First-principles data

When Mg2RhZn (space group Cmcm) is calculated with r2SCAN, the smallest zinc–zinc separation d_min is 2.44 angstrom, the shortest Rh–Zn bond length is 2.50 angstrom and the shortest Mg–Rh bond length is 2.67 angstrom.
When MgPdAu₂ (space group P4/mmm, tetragonal) is calculated with r2SCAN, the smallest gold–gold separation d_min is 2.84 angstrom and the shortest Mg–Pd bond length is 2.84 angstrom.
When Ba2InSbTe5 (space group Pnma) is calculated with r2SCAN+rVV10, the shortest In–Te bond length is 2.77 angstrom, the shortest Sb–Te bond length is 2.85 angstrom and the shortest Ba–Te bond length is 3.45 angstrom.
We ran r2SCAN+rVV10 on La4Te2S3 (space group Cmce) and found that its shortest La–S bond length is 2.83 angstrom and its shortest La–Te bond length is 3.30 angstrom.
When Pt3Cu4Zn (space group Immm) is calculated with r2SCAN, the smallest copper–copper separation d_min is 2.53 angstrom, the shortest Pt–Cu bond length is 2.56 angstrom and the shortest Pt–Zn bond length is 2.67 angstrom.
We ran r2SCAN+U+rVV10 on RbCoScCl₆ (space group C2, monoclinic) and found that its shortest Co–Cl bond length is 2.45 angstrom, its shortest Sc–Cl bond length is 2.49 angstrom and its shortest Rb–Cl bond length is 3.23 angstrom.
We ran r2SCAN on Sc₃Si₅ (space group P6̄2m, hexagonal) and found that its smallest silicon–silicon separation d_min is 2.40 angstrom and its shortest Sc–Si bond length is 2.80 angstrom.
We ran r2SCAN on HfCoAl5 (space group P4/mmm) and found that its shortest Co–Al bond length is 2.41 angstrom, its smallest aluminum–aluminum separation d_min is 2.58 angstrom and its shortest Hf–Al bond length is 2.87 angstrom.